Relaxed structures from a DFT study of these cases:
- an O vacancy near the interface of amorphous HfO2 on amorphous In2O3
- an O vacancy with added 2 H near the interface of amorphous HfO2 on amorphous In2O3

They can include metastable forms and reference structures, such as a clean host or a free molecule. Learned potentials proposed many of the starting structures, and made any amorphous part.

A periodic cell (Hf40In52O157, charge +2), relaxed in r2SCAN:
249
Lattice="11 0 0 0 11 0 0 0 26.2338" pbc="T T T"
O 10.862 9.536 0.076
O 5.838 9.55 0.235
Hf 5.325 5.554 0.269
O 10.977 4.574 0.359
O 9.541 7.264 0.399
Hf 7.757 8.231 0.394
O 1.053 0.856 0.546
In 9.816 0.305 0.576
O 7.729 0.855 0.618
O 3.724 6.639 0.572
In 1.657 5.803 0.893
O 2.725 3.77 0.957
O 2.823 9.716 1.237
In 5.716 0.418 1.342
In 0.765 2.937 1.387
O 3.747 1.34 1.546
In 4.399 8.396 1.588
O 9.891 2.022 1.836
O 8.652 9.479 1.775
O 6.45 7.507 1.863
In 7.936 2.946 2.003
O 5.462 4.755 2.057
In 10.659 8.494 2.067
O 1.422 7.417 2.282
In 2.139 0.229 2.526
O 6.082 2.116 2.531
In 4.141 3.147 2.679
O 8.195 4.819 2.94
O 0.972 4.853 2.856
O 5.54 10.213 3.147
O 0.201 10.317 3.196
O 1.364 2.043 3.267
In 7.36 9.155 3.383
In 6.457 5.985 3.455
O 4.182 7.537 3.515
In 10.082 5.377 3.598
O 9.84 7.473 3.733
In 10.247 1.416 3.868
O 8.221 2.051 4.012
In 2.3 6.554 3.954
O 3.422 4.571 4.185
In 6.31 1.016 4.485
O 2.696 10.626 4.503
O 4.33 2.072 4.585
O 7.037 7.589 4.623
O 10.382 3.452 4.66
In 1.508 3.667 4.682
In 4.182 9.105 4.918
O 7.854 10.498 4.88
In 0.851 9.778 5.249
O 6.374 5.028 5.379
In 8.31 3.576 5.522
O 2.175 8.13 5.46
O 1.214 5.628 5.622
O 10.626 0.558 5.716
O 9.205 5.502 5.694
In 8.918 7.538 5.653
In 4.737 3.793 5.801
In 3.213 0.958 6.117
O 6.67 2.425 6.129
O 5.112 10.759 6.084
O 1.773 2.606 6.466
O 10.318 8.919 6.485
In 8.908 10.585 6.633
O 4.568 7.98 6.665
In 5.989 6.418 7.026
In 10.704 4.975 7.087
In 2.585 6.767 7.145
O 7.573 7.963 7.179
O 4.156 5.267 7.272
O 4.207 2.421 7.404
O 9.585 3.125 7.418
O 1.883 10.856 7.425
In 0.305 1.54 7.575
In 5.999 1.386 7.75
In 5.732 9.381 7.825
O 7.381 10.796 8.067
O 1.506 5.036 8.209
O 10.049 0.058 8.364
O 10.03 6.516 8.384
In 2.836 3.514 8.528
O 7.209 5.186 8.527
In 0.152 9.121 8.544
O 1.648 7.672 8.801
O 4.746 0.011 8.865
O 5.881 7.678 9.031
In 8.122 7.161 9.072
In 8.575 3.461 9.33
O 1.464 2.054 9.355
In 2.715 0.051 9.54
O 6.58 2.465 9.451
In 0.571 5.999 9.837
O 9.402 8.8 9.763
O 10.335 4.277 10.015
In 5.828 4.582 9.987
In 8.69 10.788 10.036
O 3.894 4.047 10.218
O 0.99 10.134 10.213
O 9.254 1.76 10.642
In 5.63 0.932 10.703
O 3.671 9.136 10.795
O 6.75 10.139 10.843
In 5.521 8.213 11.025
O 3.652 1.148 11.11
In 0.36 2.793 11.091
O 7.582 7.311 11.146
O 7.53 4.204 11.266
O 1.5 4.849 11.52
O 5.287 6.075 11.478
In 1.84 8.72 11.473
O 0.339 7.257 11.568
In 9.405 8.068 11.832
In 3.489 5.172 12.063
O 9.034 10.056 12.3
In 8.329 2.604 12.437
O 6.619 1.337 12.493
In 7.292 5.787 12.617
O 1.181 1.725 12.788
In 3.246 1.915 12.934
O 10.24 3.552 12.852
In 0.026 5.48 13.058
O 5.638 8.798 13.15
In 7.036 10.373 13.059
O 4.385 3.619 13.219
O 9.175 6.48 13.175
O 1.196 9.574 13.234
O 3.321 6.565 13.739
In 10.422 10.567 13.769
O 9.399 1.406 13.964
O 7.362 3.485 14.205
O 1.494 4.116 14.28
O 5.979 5.911 14.252
O 3.855 0.631 14.437
Hf 0.279 2.536 14.55
Hf 4.965 7.663 14.686
In 2.33 10.174 14.827
Hf 5.489 4.005 14.894
O 0.498 6.421 14.885
O 9.46 9.143 15.023
O 7.147 0.09 15.09
O 0.693 0.441 15.261
Hf 2.34 5.648 15.364
Hf 8.096 2.037 15.546
O 9.761 3.358 15.655
O 6.616 8.141 15.735
O 4.087 9.44 15.836
O 3.64 3.988 15.878
O 1.506 8.486 15.966
Hf 5.131 0.396 16.072
O 5.984 2.309 16.096
Hf 10.542 7.757 16.079
O 9.13 6.026 16.2
O 3.814 6.907 16.3
O 9.302 0.751 16.594
O 1.095 2.442 16.56
Hf 8.34 9.999 16.637
O 6.092 5.034 16.684
Hf 7.332 6.759 16.918
Hf 9.438 4.417 17.309
O 1.81 5.183 17.31
Hf 0.359 0.613 17.425
O 3.813 1.081 17.363
O 8.784 8.121 17.395
Hf 2.949 8.401 17.359
O 10.492 9.739 17.381
O 6.356 10.402 17.404
O 8.059 2.929 17.49
Hf 2.657 3.279 17.515
O 1.933 10.254 17.914
O 0.163 7.188 18.024
Hf 6.412 3.817 18.166
O 7.873 5.296 18.504
O 4.504 3.252 18.56
O 6.544 7.581 18.616
O 10.751 4.342 18.758
O 4.177 9.28 18.805
O 1.706 1.683 18.936
O 8.348 10.148 18.904
O 10.237 1.477 19
Hf 10.091 8.659 19.104
Hf 3.22 0.277 19.17
O 2.783 7.136 19.15
Hf 6.311 9.566 19.248
Hf 1.132 5.908 19.268
O 2.269 4.071 19.547
O 5.204 0.199 19.824
O 8.912 7.372 20.045
Hf 0.367 2.902 20.057
O 6.006 4.606 20.143
Hf 8.948 0.588 20.331
Hf 7.078 6.519 20.311
Hf 4.101 3.634 20.503
O 10.545 10.143 20.451
O 7.261 1.933 20.553
O 0.394 7.662 20.609
Hf 3.574 8.258 20.596
O 5.467 7.843 20.82
O 2.453 10.047 20.784
O 3.596 1.712 20.925
O 0.354 5.074 21.114
O 7.113 10.243 21.107
O 9.697 2.488 21.25
O 8.52 5.179 21.245
Hf 5.754 0.859 21.624
Hf 7.476 3.6 21.777
O 1.219 2.63 21.93
O 3.296 4.857 21.864
Hf 9.857 6.625 21.863
Hf 0.816 9.33 21.957
O 7.75 7.565 22.126
O 5.434 2.901 22.209
O 9.131 0.237 22.336
O 2.585 7.894 22.276
Hf 2.627 1.193 22.748
O 9.963 8.6 22.742
O 4.3 10.938 22.712
O 0.806 0.317 22.848
O 6.358 5.15 22.787
Hf 1.31 4.56 22.927
Hf 8.005 9.597 22.897
Hf 10.275 1.775 23.105
O 0.431 6.436 23.341
O 6.796 0.327 23.539
O 8.201 2.901 23.466
Hf 4.458 4.529 23.539
O 6.133 8.834 23.676
O 3.049 2.872 23.777
Hf 6.749 6.866 23.753
O 10.817 3.611 23.913
O 8.986 6.274 23.984
O 1.116 9.036 24.036
O 4.736 6.478 24.21
Hf 2.642 7.333 24.238
O 2.585 5.28 24.335
Hf 5.03 10.291 24.556
O 2.922 0.489 24.782
Hf 10.43 7.862 24.803
O 8.466 8.928 24.839
O 9.451 1.134 24.885
Hf 7.462 1.765 25.046
O 3.541 8.979 25.017
In 9.438 4.621 25.232
O 5.013 3.926 25.413
O 5.434 1.172 25.512
O 6.933 6.517 25.745
O 1.233 7.303 25.726
In 3.546 2.292 25.835
Hf 1.821 10.076 25.759
O 7.898 3.517 26.129
